{"formula": "cubic ordered Sn0.375Ge0.625", "sg": "P-43m", "xc": "LAK", "density of electronic states g(E) within roughly 0.4 eV on either side of the Fermi level [states/eV per atom]": 0.029}
{"formula": "orthorhombic Nb2WMo2", "sg": "Fmm2", "xc": "r²SCAN", "density of electronic states g(E) within roughly 0.4 eV on either side of the Fermi level [states/eV per atom]": 0.599}
{"formula": "SnSi7C6Ge2", "sg": "Pm", "xc": "PBEsol", "density of electronic states g(E) within roughly 0.4 eV on either side of the Fermi level [states/eV per atom]": 0.115}
{"formula": "orthorhombic TaVNbWO8", "sg": "Imm2", "xc": "PBE", "density of electronic states g(E) within roughly 0.4 eV on either side of the Fermi level [states/eV per atom]": 0.356}
{"formula": "PtSe", "sg": "P42/mmc", "xc": "r²SCAN", "density of electronic states g(E) within roughly 0.4 eV on either side of the Fermi level [states/eV per atom]": 0.160}
{"formula": "monoclinic TiMoAl4", "sg": "C2/m", "xc": "r²SCAN", "density of electronic states g(E) within roughly 0.4 eV on either side of the Fermi level [states/eV per atom]": 0.435}
{"formula": "rhombohedral MoSiC2", "sg": "R3m", "case": "tantalum replacing molybdenum, with 14.3% tantalum", "xc": "PBE", "density of electronic states g(E) within roughly 0.4 eV on either side of the Fermi level [states/eV per atom]": 0.439}
{"formula": "hexagonal CrNb3S6", "sg": "P6_322", "xc": "PBEsol", "density of electronic states g(E) within roughly 0.4 eV on either side of the Fermi level [states/eV per atom]": 0.265, "spin polarisation in the vicinity of the Fermi level [%]": 47.91, "maximum local spin moment [Bohr magnetons]": 2.455}
{"formula": "trigonal ordered Ta0.75Nb0.25S1.75Se0.25", "sg": "P3m1", "case": "neutral sulfur-site vacancy (site 7 of 7), supercell size: 36 atoms", "xc": "LDA", "remark": "doubtful", "density of electronic states g(E) within roughly 0.4 eV on either side of the Fermi level [states/eV per atom]": 0.599}
{"formula": "orthorhombic Mn3CoIr2Ge6", "sg": "Cmmm", "xc": "PBEsol", "density of electronic states g(E) within roughly 0.4 eV on either side of the Fermi level [states/eV per atom]": 0.597, "spin polarisation in the vicinity of the Fermi level [%]": -3.16, "maximum local spin moment [Bohr magnetons]": 1.860}
{"formula": "monoclinic HfTi2Nb3C6", "sg": "C2/m", "xc": "LAK", "density of electronic states g(E) within roughly 0.4 eV on either side of the Fermi level [states/eV per atom]": 0.275}
{"formula": "palladium (Pd)", "case": "substitutional silver, 1 out of 27", "xc": "RPBE", "remark": "doubtful", "density of electronic states g(E) within roughly 0.4 eV on either side of the Fermi level [states/eV per atom]": 1.557}